Computed values

At the DFT-PBEsol level, rhombohedral LuZnPO [R3̄m, #166] (under uniaxial strain of -2.4% in the [11̄00] direction) shows a V/N of 15 Å³/atom.
At the DFT (LDA) level, tetragonal Ti₃RuCd₂ [P4/mmm, #123] shows a V/N of 16 Å³/atom.
According to GAM, tetragonal CuAgHgSnS₄ [I4̄, #82] has a V/N of 25 Å³/atom.
At the SevenNet-0 (machine-learned potential) level, rhombohedral YCd₂AsO₆ [R3, #146] shows a V/N of 13 Å³/atom.